Calculated properties

According to r2SCAN, a (150)-oriented surface of orthorhombic magnesium zirconium nitride (MgZr2N3) [Immm, No. 71] has a surface energy of 1.75 J/m2.

According to r2SCAN, the (110) surface of Mg4V6N12Te [I-43m] has a surface energy of 1.47 J/m2.

According to PBEsol, the (21-31) hexagonal F9 Ga3 H4 N1 surface [P6_3mc, No. 186] has a surface energy of 0.01 J/m2.

At the r²SCAN+rVV10 level, the (130) surface of Ba2AuP [Cmcm] shows a surface energy of 0.61 J/m2.

At the PBEsol level, a (01-11)-oriented surface of trigonal zinc titanium nitride (ZnTiN2) [P3m1, No. 156] (remark: may be polar) shows a surface energy of 1.31 J/m2.

According to r2SCAN, a (211)-oriented surface of tetragonal cadmium arsenide (CdAs2) [I4_122, No. 98] (remark: may be polar) has a surface energy of 0.63 J/m2.

According to r²SCAN+rVV10, a (001)-oriented surface of tetragonal thallium yttrium telluride (TlYTe4) [P4/nmm, No. 129] has a surface energy of 0.18 J/m2.

According to r²SCAN+rVV10, the (110) monoclinic Ag2 Ge1 Hg1 Se3 Te1 surface [Cm, No. 8] has a surface energy of 0.37 J/m2.

At the r2SCAN level, the (01-18) surface of BiAlSe2 [R-3m] shows a surface energy of 0.32 J/m2.

At the r²SCAN+rVV10 level, the (112) tetragonal ordered Na0.5Li0.5Ca2SbO surface [I4/mmm, No. 139] shows a surface energy of 1.09 J/m2.

According to r2SCAN, a (111)-oriented surface of tetragonal copper aluminum tin sulfide (Cu13Al2SnS16) [I-42m, No. 121] has a surface energy of 0.58 J/m2.

At the r2SCAN level, the (001) surface of Ge3As4 [I-42m] shows a surface energy of 0.46 J/m2.

According to r2SCAN, the (311) spinel ZnSc2S4 surface has a surface energy of 0.76 J/m2.

According to r2SCAN, the (10-12) hexagonal As1 Sc4 Se3 surface [P6_3/mmc, No. 194] has a surface energy of 0.99 J/m2.

According to r2SCAN, a (111)-oriented surface of cubic barium technetium oxide (Ba4Tc6O19) [I23, No. 197] has a surface energy of 0.69 J/m2.

According to r²SCAN+rVV10, the (112) triclinic Cl5 Cs1 I2 surface [P-1, No. 2] has a surface energy of 0.17 J/m2.

At the r2SCAN level, the (310) tetragonal Ca-Zn-In compound CaZn10In surface [I4_1/amd, No. 141] shows a surface energy of 0.84 J/m2.

At the r²SCAN+rVV10 level, the (100) beta-NbON surface shows a surface energy of 1.59 J/m2.

At the r²SCAN+rVV10 level, the (12-32) rhombohedral Se3 Te3 surface [R-3, No. 148] shows a surface energy of 0.26 J/m2.

At the r2SCAN level, the (112) tetragonal Er-Pt-Ga compound ErPtGa5 surface [P4/mmm, No. 123] shows a surface energy of 0.89 J/m2.

At the r2SCAN level, the (10-10) hexagonal Y-Tc-Ru compound Y2Tc3Ru surface [P6_3/mmc, No. 194] shows a surface energy of 1.84 J/m2.

At the r2SCAN level, the (321) surface of Sc4Rh3Ir [Im-3m] shows a surface energy of 2.01 J/m2.

According to r²SCAN+rVV10, the (20-1) monoclinic Mo3 Sb2 Te3 surface [C2/m, No. 12] has a surface energy of 0.19 J/m2.

At the r2SCAN level, the (114) surface of HfZrAl6 [I4/mmm] shows a surface energy of 1.75 J/m2.

According to r2SCAN, the (01-13) surface of V2Mn5Co2Al3 [P-3m1] has a surface energy of 2.24 J/m2.

According to r²SCAN+rVV10, the (0001) surface of CsK8Br [R3m] has a surface energy of 0.15 J/m2.

At the PBEsol level, a (111)-oriented surface of cubic scandium zinc oxide (Sc3ZnO) [Pm-3m, No. 221] shows a surface energy of 1.63 J/m2.

According to r²SCAN+rVV10, the (101) surface of NaBiSe2 [I41/amd] has a surface energy of 0.41 J/m2.

At the r2SCAN level, the (11-20) surface of WO3 [R3c] shows a surface energy of 0.94 J/m2.

At the r²SCAN+rVV10 level, the (210) surface of TiCuGe [Pnma] shows a surface energy of 1.72 J/m2.

At the r2SCAN level, the (112) surface of Cd2ZnGaSi2As5S [P1] shows a surface energy of 0.66 J/m2.

According to r2SCAN, the (10-12) trigonal Be1 Ga4 Mg1 Mn2 Mo3 O16 surface [P3m1, No. 156] (remark: may be polar) has a surface energy of 1.35 J/m2.